crystal  symmetry  case  method  remark  γ_surf [J/m²]
Ti4IrRh(101) slab  P4/mmm  8.7 Å thick film  PET-OMAD-S (machine-learned potential)  -  2.36
TiPt3Si6(11-20) slab  P3m1  3.8 Å thick film  r²SCAN  -  1.33
Ba2RhNi(11-20) slab  R3m  8.5 Å thick film  r²SCAN  -  0.66
PtNi6Zn2(100) slab  C2/m  15.1 Å thick film  HSE06  doubtful: it includes the strain energy of another functional's geometry  1.12
Ru5Rh  P-6m2  (11-20) surface, 5.4 Å film  PET-MAD-S 1.6 (machine-learned potential)  -  3.42
ScPd5Zn4(110) slab  P4/mmm  9.0 Å thick film  HSE06  doubtful: it includes the strain energy of another functional's geometry  1.10
Ta2Nb2Mn(101) slab  I4/mmm  12.4 Å thick film  r2SCAN+rVV10  -  3.18
Ru2Co  P-6m2  (11-20) surface, 4.0 Å film  BLYP  doubtful: it includes the strain energy of another functional's geometry  2.30